alpha-Al2O3, Vac_Al–Si_Al center, charge +1, spin 3/2, about C3 symmetry, nucleus: Al with 6 O at 1.80 to 2.07 Å, 1.94 Å from the atom with the most spin, mean of 3 alike; r2SCAN on HSE06 geometries (remark: the ground state is unsure); ²⁷Al quadrupolar coupling constant 2.27 MHz; Voronoi spin population of the atom -0.006 electrons
wurtzite AlN (P63mc, no. 186), Vac_Al, charge 0, spin 3/2, about C3v symmetry, nucleus: Al with 4 N at 1.87 to 1.89 Å, 1.88 Å from the atom with the most spin, mean of 3 alike; HSE06; ²⁷Al quadrupolar coupling constant 2.83 MHz; quadrupole asymmetry parameter 0.87; Voronoi spin population of the atom 0.003 electrons; l = 0 projected spin population in the atom's PAW sphere -0.002 electrons; local p-channel spin population (PAW-sphere projection) -0.003 electrons; d-projected spin magnetization within the atom's PAW sphere 0.004 electrons
monoclinic ZrO2, Al_Zr, charge +1, spin 1, about C1 symmetry, nucleus: Al with 6 O at 1.85 to 2.10 Å, part of the defect, 2.1 Å from the atom with the most spin; PBEsol on HSE06 geometries (remark: a lower, rearranged state exists); ²⁷Al quadrupolar coupling constant 5.31 MHz; Voronoi spin population of the atom -0.008 electrons
alpha-quartz SiO2, C_Si–Al_Si center, charge +1, spin 1, about C1 symmetry, nucleus: Al with 4 O at 1.68 to 1.81 Å, part of the defect, 3.56 Å from the atom with the most spin; DD-PBE0 on HSE06 geometries; ²⁷Al quadrupolar coupling constant -13.8 MHz; Voronoi spin population of the atom -0.010 electrons